At the OFR2 level, Ru2NiAl3 in Cmmm shows a density of states within about 0.2 eV of the Fermi level of 0.257 states/eV per atom.
According to AM05, ordered In0.75Al0.25As in P3m1 (remark: without LO-TO splitting) has a highest zone-center phonon frequency of 350 cm-1.
According to DFT (r2SCAN), SbTaTi in P4/nmm has a density of 10.35 g/cm³, a mean distance to the nearest neighbour of 2.766 Å, a lattice constant a of 3.865 Å, a lattice constant c of 7.532 Å and a mean distance from the Ta site to its 5 nearest neighbours of 2.825 Å.
According to PET-OMat-S (machine-learned potential), ClKSSr in R3m has a volume of 30.8 Å³/atom.